When C10H5ClF2P2OS in P-1 is calculated with rVV10, the formation energy is -0.24 eV/atom.
We ran MACE-MPA-0 (machine-learned potential) on K₂ZrTaS₆ in Fm-3m and found that its formation energy is -1.10 eV/atom.
When Ru₅Co₂Ni₅ in C2/m is calculated with GGA-PBEsol, the formation energy is 0.11 eV/atom.
We ran revTPSS on Pb2CdSTe2 in I4/mmm (remark: doubtful: it includes the strain energy of another functional's geometry) and found that its formation energy is -0.33 eV/atom.
We ran SevenNet-0 (machine-learned potential) on CeAgCd₂ in Pm-3m and found that its formation energy is -0.15 eV/atom.
We ran PET-OMat-S (machine-learned potential) on Ta₃Cu₅ in Cmmm (remark: doubtful: it relaxed to a cell whose proportions differ from the given one's by over 8%) and found that its formation energy is 0.18 eV/atom.
We ran MACE-MPA-0 (machine-learned potential) on CuZn₅ in Cmmm and found that its formation energy is -0.03 eV/atom.
When Hf₄AuZnC₂ in P-6m2 is calculated with r²SCAN, the formation energy is -0.75 eV/atom.